formula; space group; theory; result
MgPb4Se5; #166; PBEsol; "C33 82.91 GPa; C44 42.69 GPa; polycrystalline Poisson's ratio ν (Hill average) 0.282; aggregate compressional wave velocity VP 3.479 km/s; isotropic aggregate VS 1.918 km/s; Debye temperature ΘD from the average sound velocity 212.6 K"
AgAs2In3Se2; #115; PBEsol0; theoretical band-gap energy 1.08 eV